Q: What does r²SCAN with a full core hole give for an O atom (neighbours In at 2.06 Å (which has 5 O), Zn at 2.10 Å (4 O), Zn at 2.15 Å (5 O), In at 2.29 Å (5 O); 2.8 Å from the defect) at an O vacancy (charge +2; the missing O was bonded to 2 In and 1 Zn; nearest metals Zn at 2.3 Å, In at 2.5 Å, In at 2.9 Å, Zn at 3.2 Å and In at 3.2 Å) in amorphous In-Zn-O with In:Zn = 5:1 (1 eV line broadening, absolute energy scale set by the measured peak of ZnO) (remark: not checked against measurements; a learned potential made the glass)?
A: The peak cross-section of the O K-edge absorption (1st of 3 peaks) is 1.12 Mb, the peak cross-section of the O K-edge absorption (2nd of 3 peaks) is 0.50 Mb and the peak cross-section of the O K-edge absorption (3rd of 3 peaks) is 0.48 Mb.

Q: What does harmonic transition-state theory on RPBE//rev-vdW-DF2 give for the reaction Si2H6* → SiH3SiH2* + H* on Si-terminated IrSi(011) (axes b < a < c) precovered with 2.5 CH2CHCH2 per nm² (surface cell area 1.57 nm²) (remark: the saddle has no imaginary mode on a rigid slab; the saddle is mainly another motion than the bond's breaking)?
A: The log10 of the backward rate constant in s⁻¹ (300 °C, per site at unit coverages) is -1.6 and the log10 of the reaction probability per collision from the gas (300 °C, if the layer doesn't block it) is -10.4.

Q: What does DFT (r2SCAN) give for Al on Sc's site next to F on O's site in cubic Sc2O3 in Ia-3 (in its lowest form at each charge) (remark: not checked against measurements)?
A: The lowest principal value of the elastic dipole (positive if it expands the crystal) (charge -1, Fermi level at the valence band top) is -6.6 eV, the middle principal value of the elastic dipole (positive if it expands the crystal) (charge -1, Fermi level at the valence band top) is -2.0 eV and the highest principal value of the elastic dipole (positive if it expands the crystal) (charge -1, Fermi level at the valence band top) is -1.3 eV.

Task: estimate the HSE06 ΔSCF on r²SCAN+rVV10 geometries result for a surface O atom (bonded to 3 Zr, and to Ta of the adsorbate; 0.8 Å below the adsorbate-free surface's top heavy atom) beside the adsorbed product of the step O-H* + TaCl5 → O-TaCl4* + HCl on ZrO$_{2}$($\bar{1}$11) (monoclinic, hydroxylated, bridging OH at 4.5 nm⁻²) (coverage = 0.75/nm2) (remark: its lab check passed, but had no case like this; the product may have lower forms).
Answer: core-level O 1s binding energy (from the vacuum level of the adsorbate-free surface, calibrated to one measured line) 535.05 eV and core-level O 1s binding-energy shift (relative to the substrate's own line) 0.42 eV

Q: What does optB88-vdW//rev-vdW-DF2 give for the bond-breaking step that turns adsorbed CHCC into adsorbed CCC plus hydrogen adatom on Co/Si-terminated CoSi$_{2}$(110) (remark: the same calculation in rev-vdW-DF2 missed its lab check)?
A: The activation barrier from the adsorbed reactant is 1.49 eV.

Task: estimate the DFT (r2SCAN) result for ZrPtGa in #189 (remark: not checked against measurements; the lattice has imaginary phonons at 295 K in one or more functionals).
Answer: share of the projected density of states at the Fermi level (Zr s orbitals) 3 %, share of the projected density of states at the Fermi level (Zr p orbitals) 3 %, share of the projected density of states at the Fermi level (Zr d orbitals) 53 %, share of the projected density of states at the Fermi level (Pt s orbitals) 1 %, share of the projected density of states at the Fermi level (Pt p orbitals) 4 % and share of the projected density of states at the Fermi level (Pt d orbitals) 16 %

Q: What does hybrid DFT (HSE06) give for a complex of substitutional tin on the hafnium site and substitutional niobium on the hafnium site in m-hafnium oxide (charge 0, spin 1/2, about C1 symmetry, nucleus: Nb with 7 O at 1.98 to 2.27 Å, part of the defect and with the most spin)?
A: The net spin on the atom (in its Voronoi cell) is 0.761 electrons, the net s spin on the atom (in its PAW sphere) is 0.006 electrons, the net p spin on the atom (in its PAW sphere) is 0.007 electrons and the net d spin on the atom (in its PAW sphere) is 0.743 electrons.

Q: What does r²SCAN on r²SCAN+rVV10 geometries give for reacted CF2 (turned into CHF2 (with H from the slab, on C)) on α-cristobalite SiO2(101) with 4.9 Si-CH3 per nm² (coverage 0.61 per nm²) (remark: other products may be lower)?
A: The shift of the vacuum level by the adsorbate (relative to the adsorbate-free surface) is 0.38 eV.

Q: What does HSE06 on r²SCAN+rVV10 geometries give for HfS2 (P-3m1) with N on 2.08% of the S sites (6.2×10²⁰ cm⁻³) (bulk layered crystal, periodic array of neutral dopants, at the undoped r2SCAN+rVV10 lattice, no spin-orbit coupling) (remark: not checked against measurements)?
A: The shift of the valence band edge on doping (aligned at the host's cores) is 0.019 eV, the spectral weight kept by the valence band edge is 96 %, the share of the valence band edge on N is 0.2 %, the shift of the conduction band edge on doping (aligned at the host's cores) is 0.106 eV, the spectral weight kept by the conduction band edge is 95 % and the share of the conduction band edge on N is 0.3 %.

Task: estimate the r²SCAN+rVV10 result for BCl$_{3}$ on clean TiC(100) (adsorbed without dissociation, 0.82/nm²).
Answer: deformation energy of the surface 0.30 eV, deformation energy of the adsorbate 2.75 eV, interaction energy of the deformed adsorbate and surface -5.00 eV, nonlocal dispersion term of the adsorption energy -0.46 eV, zero-point energy change on adsorption 0.01 eV and highest harmonic wavenumber of the adsorbate 857 cm-1

Q: What does DD-PBE0 on HSE06 geometries give for substitutional beryllium on the indium site in c-indium oxide (charge +1, spin 1, on the In site with 6 O at a mean 2.19 Å, about C1 symmetry, nucleus: In with 6 O at 2.12 to 2.27 Å, 2.23 Å from the atom with the most spin) (remark: a lower, rearranged state exists; the isotropic part lacks core polarization)?
A: The isotropic ¹¹⁵In hyperfine coupling a is -36.5 MHz and the axial ¹¹⁵In hyperfine coupling b (A∥ = a + 2b) is -1.24 MHz.

Task: estimate the r²SCAN on HSE06 geometries result for Pt on Ti's site in rutile TiO2 in P42/mnm (charge -1, spin 1/2, about D2h symmetry, nucleus: Pt with 6 O at 2.02 to 2.08 Å, part of the defect and with the most spin) (remark: transition-metal guests' couplings missed their lab check; much of the isotropic part may be the PAW potential's error; the orbital term is left out, and may be large; in a test radical the isotropic part was over 25% off the all-electron value).
Answer: isotropic ¹⁹⁵Pt hyperfine coupling a -278 MHz

Task: estimate the PBEsol + transition-state theory with r²SCAN vibrations result for a vacant Si site on the Si–W-terminated (103) surface of the C11b phase of WSi$_{2}$ (surface reconstruction not considered) (remark: the same calculation in r2SCAN missed its lab check on pure metals' adatoms; this ideal face wouldn't be stable in equilibrium).
Answer: log10 of the defect's own diffusion coefficient in cm²/s at 300 °C (across [010]) -14.4

Q: What does DFT (r2SCAN) give for Si-doped AlSb (F-43m, 5.4×10²⁰ cm⁻³, 3.12% of Al sites substituted) (non-SOC calculation, ordered array of charge-neutral dopants, undoped r2SCAN+rVV10 cell parameters) (remark: not checked against measurements; its carriers are neither clearly free nor bound)?
A: The energy of the conduction valley at L relative to the band edge (undoped host) is 0.229 eV and the energy of the conduction valley at Γ relative to the band edge (undoped host) is 0.626 eV.

Q: What does r²SCAN+rVV10 give for an N atom (bonded to C and Mo) of intact adsorbed Mo(NtBu)2(NMe2)2 on Ru(0001)-(2×2) with 0.25 ML of O in hcp sites (coverage = 0.57/nm2)?
A: The bond length N-C is 1.45 Å, the bond length N-Mo is 1.75 Å and the height above the adsorbate-free surface's top heavy atom is 3.0 Å.

Q: What does r²SCAN with HSE06 band edges give for Mo on Zn's site in Zn4SeS3 in P-43m (an ordered alloy) (remark: such peaks were too low in GaN)?
A: The emission peak if radiative (electron capture at charge +2) is 1.43 eV.